Rb5AlO4 in Pbca was studied in Boltzmann equation in r2SCAN, where its share of the lattice thermal conductivity that is tunnelling between modes in r2SCAN at 300 K equals 45 % and its mean width of the phonons, as a share of their frequency, in r2SCAN at 300 K equals 5.0 %.